Calculated properties

According to LDA on r2SCAN+rVV10 geometries, a free-standing (001) film of 6 cation layers cut from monoclinic (P21/c) Hf0.5Zr0.5O2 (Hf and Zr in alternate planes, 2×1 cell, bare, doped with 2 In for Hf and 1 O vacancy per 53 Å² cell, dopants in the second cation layer at the face with the lower vacuum level before doping) (remark: not checked against measurements; includes a lasting rearrangement of the host) has a ΔE$_{sol}$ per In, C-type In$_{2}$O$_{3}$ → m-HfO$_{2}$ of 0.613 eV per In and a ΔE$_{vac}$(doped) − ΔE$_{vac}$(undoped), both taken as the originally higher-E$_{vac}$ face minus the originally lower one of -0.33 eV.